First-principles data

When a Σ3(112) GB in pure Rh is calculated with PET-MAD (a learned potential), the boundary energy is 0.853 J/m² and the excess volume is 0.188 Å. We ran PET-MAD (a learned potential) on Sb hopping along O-Ge(for Si⁴⁺)-O in amorphous SiO2, model C (around 60: Si-O-Si 131° and 129°) and found that its formation energy relative to the atom in crystalline Si is 2.23 eV and its energy change in the hop is -0.0681 eV. We ran PET-MAD (a learned potential) on the Ru (10-13) GB + C interstitial (site #1) and found that its segregation energy per defect is -0.978 eV, its boundary energy is -0.0805 J/m² and its excess volume is 0.264 Å. When Sb-doped a-Ti₀.₃₃(Si,Ge)0.67/Si₀.₅Ge₀.₅ contact sample 4 (dopant on Si site 1, plane 4, coordination: 1 Ge + 3 Si) is calculated with a tunnelling model on r2SCAN (VASP, unrelaxed), the log10 of the contact resistivity in Ω cm² is -9.52. We ran r2SCAN (VASP, relaxed) on Al for Si in plane 2 (site 1, with 4 Si as neighbours) at a contact of amorphous Mo0.33Si0.67 on Si, sample 1 and found that its segregation energy from the bulk is -0.73 eV, its shift of the electron barrier is 0.257 eV and its volume added by the dopant is 2.04 Å³. When the As dopant occupying Si site 2 in plane 2 of an amorphous Ti₀.₅₀Si₀.₅₀ contact to Si (1 Ti and 4 Si nearest neighbors, sample 26) is calculated with a tunnelling model on HSE06 + spin-orbit coupling, the log10 of the contact resistivity in Ω cm² is -9.34. When oxygen on the (111) face of nickel subjected to +2% strain is calculated with RPA (GPAW), the O adsorption energy at 1/4 ML is -1.94 eV and the O adsorption energy from 1/4 to 1/2 ML is -1.10 eV. When a Σ5(210) cobalt grain boundary (2-fold cell) with silicon segregated to interstitial site 1 and sulfur to the compressed substitutional site is calculated with PET-OMATPES (a learned potential), the segregation energy per defect is -1.15 eV, the boundary energy is 0.178 J/m² and the excess volume is 0.973 Å. We ran PET-MAD (a learned potential) on Si hopping along Si⁰-Si³⁺-O at a Si(110)/SiO2 interface, model C (entry 77: Si-Si 2.34 Å, Si-O-Si 158°) at -5.0% strain and found that its formation energy relative to the atom in crystalline Si is 3.58 eV and its migration barrier is 1.48 eV. We ran r2SCAN (PySCF) on the pathway for Si(OH)₂ insertion into the H₃Si-OH bond and found that its binding energy of the complex is 11.47 kJ/mol, its insertion barrier is 13.79 kJ/mol and its reaction energy is -165.56 kJ/mol. We ran r2SCAN (our DFT code, free layers: 2, layers: 4) on O₂ on O-precovered Pt(111) (θ_O = 3/8 ML, O away from the pair) and found that its O2 dissociation barrier is 0.49 eV, its O2 dissociative adsorption energy is -0.565 eV and its work function before O2 arrives is 5.96 eV. We ran HSE06 on O hopping along Si⁰-Si²⁺-O at a thick Si(001)/SiO2 interface, model D (entry 16: Si-Si 2.31 Å, Si-O-Si 132°) and found that its formation energy relative to the atom in crystalline Si is -0.604 eV, its energy change in the hop is 5.21 eV and its migration barrier is 5.70 eV. We ran r²SCAN on Al substituting for Si on the film side of the interface between Si and amorphous Ti₀.₃₃Si₀.₆₇ (sample 1, site 3, coordinated by 5 Ti and 2 Si) and found that its volume added by the dopant is -0.00473 Å³, its energy left once the dopant is taken out is 0.0011 eV and its volume change left once the dopant is taken out, in size is 0.30 Å³. When the Ru (20-23) GB with a vacancy at the compressed site is calculated with r2SCAN (our DFT code, on a learned potential's structure), the specific resistance is 0.6792 fΩ m². We ran the mean of r2SCAN and BEEF-vdW on an O-covered Ir monolayer on Ir/Pt(111) under a strain of +0.6% and found that its O adsorption energy at 1/4 ML is -1.85 eV, its change in work function at 1/4 ML is 0.07 eV and its energy of swapping the top two layers under oxygen is 0.00 eV/atom. When S substituting for Si on the film side of the interface between Si and amorphous Ti₀.₅₀Si₀.₅₀ (sample 1, site 6, coordinated by 6 Ti and 3 Si) is calculated with PET-MAD (a learned potential, unrelaxed), the segregation energy from the bulk is -0.564 eV. When the pathway for Al(CH₃) insertion into the H₃Si-SeH bond is calculated with MP2 (Psi4), the binding energy of the complex is 17.04 kJ/mol, the insertion barrier is 34.90 kJ/mol and the reaction energy is -185.69 kJ/mol. When the ruthenium (10-11) grain boundary co-doped with carbon (interstitial site 2) and oxygen (tight substitutional site) is calculated with PET-MAD (a learned potential), the segregation energy per defect is -0.843 eV, the boundary energy is -1.65 J/m² and the excess volume is 1.31 Å. When In-doped a-Ti₀.₅₀(Si,Ge)0.50/Si₀.₅Ge₀.₅ contact sample 9 (dopant on Si site 2, plane 3, coordination: 2 Ge + 2 Si) is calculated with r2SCAN (VASP, relaxed, spin orbit: False), the segregation energy from the bulk is -0.673 eV, the shift of the electron barrier is 0.502 eV and the volume added by the dopant is 2.40 Å³. We ran r2SCAN (VASP, relaxed) on Se in a void of the film (site 1, with 4 Ti and 5 Si as neighbours) at a contact of amorphous Ti0.50Si0.50 on Si, sample 14 and found that its segregation energy from the bulk is -0.354 eV, its shift of the electron barrier is 0.126 eV and its volume added by the dopant is 20.7 Å³. When oxygen on Cu(111) at +5.58% strain is calculated with PET-MAD (a learned potential), the O adsorption energy at 1/4 ML is -2.97 eV, the O adsorption energy from 1/4 to 1/2 ML is -1.87 eV, the O adsorption energy from 1/2 to 1 ML is -0.171 eV and the upright O vibration at 1/4 ML is 401 cm⁻¹. When the indium impurity occupying silicon site 1 in plane 2, surrounded by 4 Si, at an amorphous Ti₀.₅₀Si₀.₅₀ contact on silicon (sample 8) is calculated with PET-MAD (a learned potential, unrelaxed), the segregation energy from the bulk is 0.196 eV. We ran r2SCAN (VASP, relaxed) on As_Si at the a-Ti₀.₅₀(Si,Ge)0.50/Si₀.₅Ge₀.₅ interface (wide sample 3, layer 4, site 3, nearest neighbors: 2 Ge, 2 Si) and found that its segregation energy from the bulk is -0.801 eV, its shift of the electron barrier is -0.286 eV and its volume added by the dopant is 3.24 Å³. We ran r²SCAN on a Σ5(210) grain boundary in Cu with S in hole 1, in a 2-fold cell and found that its segregation energy per defect is -1.01 eV, its boundary energy is 0.443 J/m², its excess volume is 0.810 Å and its specific resistance is 0.649 fΩ m².